Simulation summary

CHGNet 0.3.0 (machine-learned potential) gives 2H-ZnS (ε_biax = +3% in the (11-20) plane) an E_strained − E_unstrained of 12.30 meV/atom and an average in-plane stress (σxx + σyy)/2 (tensile > 0) of 3.017 GPa. SevenNet-0 (machine-learned potential) predicts that Ga2CrTeO8 (Cmmm) (-2.4% biaxial strain in the (001) plane) has an E_strained − E_unstrained of 10.54 meV/atom and an average in-plane stress (σxx + σyy)/2 (tensile > 0) of -6.767 GPa. PET-OMat-S (machine-learned potential) gives monoclinic Fe3Co2Ni7 (C2) (ε_biax = -2% in the (001) plane) an E_strained − E_unstrained of 11.65 meV/atom and an average in-plane stress (σxx + σyy)/2 (tensile > 0) of -8.472 GPa. PBEsol predicts that rhombohedral ordered Cd0.4Zn0.6S0.4Te0.6 (R3m) (ε_biax = +1% in the (0001) plane) has an E_strained − E_unstrained of 1.359 meV/atom and an average in-plane stress (σxx + σyy)/2 (tensile > 0) of 0.924 GPa. PBEsol gives rhombohedral IrPtGe2Si2 (R-3m) (ε_biax = +2.4% in the (0001) plane) (remark: doubtful) an E_strained − E_unstrained of 9.940 meV/atom. MACE-MPA-0 (machine-learned potential) gives trigonal K2BaMnV2O8 (P-3m1) (ε_biax = +1% in the (11-20) plane) an E_strained − E_unstrained of 1.032 meV/atom and an average in-plane stress (σxx + σyy)/2 (tensile > 0) of 1.037 GPa. r2SCAN predicts that rhombohedral GeSb2Te4 (R-3m) (ε_biax = +4.5% in the (0001) plane) (remark: doubtful) has an E_strained − E_unstrained of 18.66 meV/atom. HSE12 predicts that Fe6InSb (P4/mmm) (+3.6% biaxial strain in the (001) plane) (remark: doubtful) has an E_strained − E_unstrained of 8.460 meV/atom and an average in-plane stress (σxx + σyy)/2 (tensile > 0) of 2.310 GPa. PET-OMat-S (machine-learned potential) predicts that tetragonal Ti4Mo (I4/m) (+1.5% [100] uniaxial strain) has an E_strained − E_unstrained of 0.990 meV/atom and a stress along the uniaxial loading direction (positive for tension) of 1.278 GPa. MACE-MPA-0 (machine-learned potential) predicts that monoclinic Na2ScTiO4 (P2/m) (ε_biax = +1.6% in the (001) plane) has an E_strained − E_unstrained of 4.352 meV/atom and an average in-plane stress (σxx + σyy)/2 (tensile > 0) of 3.690 GPa. PBEsol predicts that ilmenite-type CuVO3 (R-3) (+4.5% strain along the [0001] axis, no transverse cell relaxation) has an E_strained − E_unstrained of 10.90 meV/atom and a stress along the uniaxial loading direction (positive for tension) of 8.505 GPa. PET-MAD-S 1.6 (machine-learned potential) predicts that ilmenite-type CdSnO3 (-2.4% [1-100] uniaxial strain) has an E_strained − E_unstrained of 4.150 meV/atom and a stress along the uniaxial loading direction (positive for tension) of -4.229 GPa. PET-OMat-S (machine-learned potential) predicts that La4PdPt3Si4 (C2) (-1% biaxial strain in the (001) plane) has an E_strained − E_unstrained of 1.749 meV/atom and an average in-plane stress (σxx + σyy)/2 (tensile > 0) of -1.305 GPa. MEAM (force field) predicts that tetragonal Co3Al4 (I4/mmm) (ε_biax = -0.75% in the (001) plane) (remark: doubtful: it relaxed to a cell whose proportions differ from the given one's by over 8%) has an E_strained − E_unstrained of 1.008 meV/atom and an average in-plane stress (σxx + σyy)/2 (tensile > 0) of -1.721 GPa. Stillinger-Weber (force field) gives monoclinic Cd3S2Te (Cm) (ε_biax = +1.5% in the (001) plane) an E_strained − E_unstrained of 4.188 meV/atom and an average in-plane stress (σxx + σyy)/2 (tensile > 0) of 1.592 GPa. PBEsol gives Li6PO5I (F-43m) (+3% biaxial strain in the (001) plane, other dimensions held) an E_strained − E_unstrained of 8.214 meV/atom and an average in-plane stress (σxx + σyy)/2 (tensile > 0) of 3.681 GPa. MACE-MPA-0 (machine-learned potential) gives monoclinic MnFe6 (C2/m) (+3% [010] uniaxial strain) (remark: not the ground state) an E_strained − E_unstrained of 2.781 meV/atom and a stress along the uniaxial loading direction (positive for tension) of 1.664 GPa. HSE06 gives scheelite SrWO4 (I41/a) ((110)-plane biaxial strain: -3.6%, cell clamped out of plane) (remark: doubtful: two programs disagree under PBEsol) an E_strained − E_unstrained of 22.81 meV/atom. r2SCAN predicts that monoclinic Ag2AuSb4 (C2/m) ((001)-plane biaxial strain: +1%, cell clamped out of plane) has an E_strained − E_unstrained of 2.117 meV/atom and an average in-plane stress (σxx + σyy)/2 (tensile > 0) of 1.352 GPa. r2SCAN predicts that GeSnSTe (R3m) (+5.4% shear strain between [11-20] and [0001]) has an E_strained − E_unstrained of 6.641 meV/atom and a shearing stress of 1.459 GPa. optPBE-vdW gives trigonal In6TeSe2S3 (P3m1) (-1% [11-20] uniaxial strain) an E_strained − E_unstrained of 0.502 meV/atom and a stress along the uniaxial loading direction (positive for tension) of -0.522 GPa. PET-OMAD-S (machine-learned potential) gives rutile-type IrO2 ([100]–[001] shear strain: +1.12%) an E_strained − E_unstrained of 0.482 meV/atom and a shearing stress of 1.294 GPa. MACE-MPA-0 (machine-learned potential) predicts that L12 TiPd3 (Pm-3m) (-2% biaxial strain in the (111) plane) has an E_strained − E_unstrained of 15.87 meV/atom and an average in-plane stress (σxx + σyy)/2 (tensile > 0) of -8.848 GPa. PET-MAD-S 1.6 (machine-learned potential) predicts that orthorhombic Au3In (Pmmn) ([010]–[100] shear strain: +1.5%) has an E_strained − E_unstrained of 0.320 meV/atom and a shearing stress of 0.350 GPa. r²SCAN+D3(BJ)-ATM gives β-MoB (Cmcm) (-1.6% uniaxial strain along [010]) an E_strained − E_unstrained of 3.764 meV/atom and a stress along the uniaxial loading direction (positive for tension) of -7.457 GPa. optB88-vdW gives rhombohedral ordered Cd0.5Zn0.5Te (R3m) ((0001)-plane biaxial strain: -3%, cell clamped out of plane) an E_strained − E_unstrained of 18.34 meV/atom and an average in-plane stress (σxx + σyy)/2 (tensile > 0) of -3.236 GPa. PET-OMat-S (machine-learned potential) gives tetragonal ZrTaNi2Ge4 (P4mm) ([001]–[100] shear strain: +2.4%) an E_strained − E_unstrained of 2.492 meV/atom and a shearing stress of 2.142 GPa. GFN1-xTB (tight binding) gives trigonal ordered In0.5Ga0.5P (P3m1) (ε_biax = -1.5% in the (0001) plane) an E_strained − E_unstrained of 4.965 meV/atom and an average in-plane stress (σxx + σyy)/2 (tensile > 0) of -2.246 GPa. PBEsol predicts that Cr3Si-type Nb3Si (+2.4% [001] uniaxial strain) (remark: doubtful) has an E_strained − E_unstrained of 6.325 meV/atom. PBEsol predicts that chalcopyrite AgInSe2 (+2.4% strain along the [001] axis, no transverse cell relaxation) has an E_strained − E_unstrained of 2.785 meV/atom and a stress along the uniaxial loading direction (positive for tension) of 1.517 GPa. SevenNet-l3i5 (machine-learned potential) predicts that orthorhombic NaHCl2 (Pnnm) (+3% [010] uniaxial strain) has an E_strained − E_unstrained of 0.884 meV/atom and a stress along the uniaxial loading direction (positive for tension) of 0.438 GPa. SevenNet-0 (machine-learned potential) gives MgMnRu2 (R-3m) (+3% biaxial strain in the (0001) plane, other dimensions held) an E_strained − E_unstrained of 21.12 meV/atom and an average in-plane stress (σxx + σyy)/2 (tensile > 0) of 7.684 GPa.